First-principles data

compound	case	method	remark	stable charge with the Fermi level at the VBM of monolayer MoS2 [e]	stable charge with the Fermi level at the CBM of monolayer MoS2 [e]
V_S–NH complex near the a-HfO2/monolayer MoS2 interface	distance to interface 1 = 1.5 Å, in 1L-MoS2	HISS	one site in one model; shallow levels aren't counted; the passivant doesn't stay bonded at the defect; includes a wider rearrangement of the stack	2	0.00
Mo on Si's site near the interface of amorphous SiO2 on monolayer MoS2	6.9 Å into the amorphous SiO2 from interface 2, at a site bonded to 4 O	HSE06+D3(BJ)	one site in one model; shallow levels aren't counted	1	0.00